When orthorhombic InCu₂Sb (Pmn2₁) is calculated with PBE, the crystal density is 7.966 g/cm3, the mean nearest-neighbor separation is 2.622 Å, the lattice parameter a is 4.260 Å, the cell length b is 6.917 Å, the c-axis length is 5.146 Å and the mean separation ⟨d⟩ between copper and its 9 closest neighbors is 2.784 Å. When tetragonal ordered CaTe₀.₅Se₀.₅ (P4/mmm) (1/1 SL) is calculated with PBEsol, the crystal density is 4.188 g/cm3, the mean nearest-neighbor separation is 3.052 Å, the lattice parameter a is 4.316 Å, the c-axis length is 6.104 Å, the mean separation ⟨d⟩ between tellurium and its 6 closest neighbors is 3.052 Å and the mean separation ⟨d⟩ between selenium and its 6 closest neighbors is 3.052 Å. When an isolated sheet of bismuth sulphide (Bi₂S₃) (bilayer, parallel stacking, S over S) is calculated with PBE+D3, the VBM depth below vacuum is 6.39 eV. We ran PET-MAD-S 1.6+D3(BJ) (machine-learned potential) on trigonal BiNaTeSe (P3m1) (3/3 SL) and found that its heat of formation is -0.54 eV per atom. When monoclinic BiNb₃TaAsP₂ (Pm) (2/2 SL) is calculated with PBE (remark: doubtful: it includes the strain energy of another functional's geometry), the heat of formation is -0.46 eV per atom. When trigonal ordered Sn₀.₂₅Si₀.₂₅Ge₀.₅ (P3m1) is calculated with PBE (remark: doubtful: it includes the strain energy of another functional's geometry), the heat of formation is 0.11 eV per atom. When a sheet of PtTe (two layers, turned 180°, Te over Pt) is calculated with WC, the electron work function is 4.64 eV. When monoclinic Ag₂ScLaO₄ (P2/m) (1/1 SL) is calculated with r2SCAN, the mean separation ⟨d⟩ between lanthanum and its 6 closest neighbors is 2.398 Å and the mean separation ⟨d⟩ between scandium and its 6 closest neighbors is 2.168 Å. When rhombohedral ordered LiBr₀.₅Cl₀.₅ (R-3m) (4/4 SL) is calculated with HSEsol, the calculated electronic band gap is 6.04 eV. We ran PBEsol on an isolated sheet of molybdenum(IV) selenide (MoSe₂) (bilayer, one layer rotated by 180°, Se at the hollow site) and found that its VBM depth below vacuum is 5.11 eV. When an isolated sheet of PtSeTe (bilayer, parallel stacking, Te over Te) is calculated with PBE (remark: doubtful), the electron work function is 5.17 eV. When TaMo (Pm-3m) (1 + 1 superlattice) is calculated with PBEsol, the electronic DOS in a window of about ±0.4 eV centered on the Fermi energy is 0.665 states/eV per atom, the free-carrier plasma energy averaged over all directions is 8.168 eV and the directionally averaged resistivity–mean free path product is 6.709 10⁻¹⁶ Ω m².